First-principles data

monoclinic LaBS₃ (C2/m) / r2SCAN meta-GGA / electron mass (at 4° from a) 0.61 m_e / electron mass (along b) 1.2 m_e / electron mass (at 4° from the normal to the ab plane) 1.7 m_e
tetragonal Sr₂Pt₃CuSn₄ (P4̄m2) / r2SCAN meta-GGA / nearest neighbours (Cu–Sn) 2.66 Å / nearest neighbours (Pt–Sn) 2.66 Å / nearest neighbours (Sr–Pt) 3.48 Å
orthorhombic Co₃Ta₂S₈ (Pbam) / r2SCAN meta-GGA / density 5.40 g/cm³
monoclinic K₃CuCd₂F₉ (C2/m) / r2SCAN shifted to the HSE06 gap / onset of direct absorption at 1 per μm 5.20 eV / calculated onset above band gap 1.12 eV / onset of direct absorption at 10 per μm 6.61 eV / direct absorption at 589 nm 0.00 per μm / efficiency of an ideal solar cell 0.5 μm thick by direct absorption 0.0 %
triclinic Ag₅O₂(PO₄)₂ (P1̄) / HSE06 hybrid DFT / calculated least direct gap 1.52 eV
rhombohedral BaPb₂Sb₂ (R3̄m) / r2SCAN+rVV10 / states at Fermi level with spin-orbit coupling 0.017 per eV per atom
orthorhombic Sr₃GaSb₃ (Cmce) / r2SCAN+rVV10 / electrons per atom (filled shells, Ga 4s) 1.2 / band centre from the valence band top (filled shells, Ga 4s) -7.15 eV / electrons per atom (filled shells, Ga 4p) 2.2 / electrons per atom (filled shells, Sb 5s) 1.7 / band centre from the valence band top (filled shells, Sb 5s) -8.63 eV / electrons per atom (filled shells, Sb 5p) 4.4
monoclinic Ba₃Mg₂P₄ (C2/m) / r2SCAN+rVV10 / interband onset 1.68 eV / sunlight absorbed by an opaque piece 70 % / daylight through a 10 nm film 53 % / width of hyperbolic range 0.00 eV / mean interband ε2 from 800 to 2500 nm 0.46
orthorhombic KSr₂TaO₅ (Immm) / r2SCAN meta-GGA / energy above hull 4 meV/atom / cohesive energy 5.95 eV/atom / density 5.54 g/cm³ / formation energy with spin-orbit coupling -2.991 eV/atom
orthorhombic BaAg₂CrSe₄ (I222) / r2SCAN+rVV10 / field gradient Vzz (Cr) 2.18 ×10²¹ V/m² / field gradient's asymmetry (Cr) 0.56 / quadrupole coupling size (Cr) 7.89 MHz / highest NQR line (Cr) 4.15 MHz / field gradient Vzz (Se) -14.2 ×10²¹ V/m² / field gradient's asymmetry (Se) 0.50
triclinic Sr₂Co₂O₅ (P1) / r2SCAN+U / electrons per atom (filled shells, Co 3d) 6.9 / band centre from the valence band top (filled shells, Co 3d) -4.35 eV / electrons per atom (filled shells, O 2p) 5.2 / band centre from the valence band top (filled shells, O 2p) -2.50 eV
monoclinic C₁₀H₁₆Ag₂Br₄N₄ (P2₁/c) / r2SCAN+rVV10 / field gradient Vzz (Ag) -3.14 ×10²¹ V/m² / field gradient's asymmetry (Ag) 0.41